When trigonal SrLaPt2P2 in P-3m1 is calculated with DFT-HSE06, the near-Fermi-level density of states (DOS, window half-width ≈ 0.2 eV) is 0.159 states/eV per atom.
When Mn2CoSn in F-43m (+1.2% uniaxial strain along [111]) is calculated with DFT-r2SCAN, the near-Fermi-level density of states (DOS, window half-width ≈ 0.2 eV) is 0.215 states/eV per atom, the average Fermi velocity is 7.975 10⁵ m/s, the spin polarisation of the electronic states near the Fermi level is 53.09 %, the largest on-site spin moment is 3.924 Bohr magnetons, the energy relative to the unstrained structure is 1.086 meV atom⁻¹ and the uniaxial stress σ (positive in tension) is 1.992 GPa.
When cubic NbRu2Al in Fm-3m (+1% [111] uniaxial strain) is calculated with r2SCAN+rVV10, the near-Fermi-level density of states (DOS, window half-width ≈ 0.2 eV) is 0.046 states/eV per atom, the energy relative to the unstrained structure is 1.383 meV atom⁻¹ and the uniaxial stress σ (positive in tension) is 3.253 GPa.
When ZrCuGeSi in P4/nmm is calculated with DFT (LDA), the near-Fermi-level density of states (DOS, window half-width ≈ 0.2 eV) is 0.411 states/eV per atom.